DFT results

Task: estimate the r2SCAN+rVV10 result for Rb2UHfSe6 [Fm-3m] (no spin).
Answer: E_form -1.35 eV/atom

Task: estimate the r2SCAN result for BeO [P42/mnm].
Answer: E_form -2.96 eV/atom
In the lab, BeO (P63mc) shows a formation enthalpy of -611 kJ/mol (298 K).

Q: What does PBE give for Ir2NbAl [P63/mmc]?
A: The E_form is -0.65 eV/atom.

Q: What does r2SCAN+rVV10 give for Cs2AgCuCl6 [Fm-3m]?
A: The E_form is -1.44 eV/atom.

Task: estimate the r2SCAN result for Y3CoAl3Si2 [P-62m].
Answer: E_form -0.72 eV/atom

Task: estimate the r2SCAN result for Pb2Mn3(HPO4)2(PO4)2 [P21/c].
Answer: E_form -2.11 eV/atom

Task: estimate the r2SCAN result for Os3Ga2Ge3 [P-4n2].
Answer: E_form -0.10 eV/atom

Q: What does r2SCAN+rVV10 give for CoVMoO6 [P42nm]?
A: The E_form is -2.10 eV/atom.

Q: What does r2SCAN give for Hf4Zr2N [C2/m]?
A: The E_form is -0.59 eV/atom.

Q: What does PBE give for WMnFe3Ge2 [R3m]?
A: The E_form is -0.08 eV/atom.

Task: estimate the r2SCAN+D4 result for As5N2S8Br5 [P1].
Answer: E_form -0.04 eV/atom

Q: What does r2SCAN+rVV10 give for gadolinium oxide hydroxide (GdO(OH)) [Pmn21]?
A: The E_form is -2.80 eV/atom.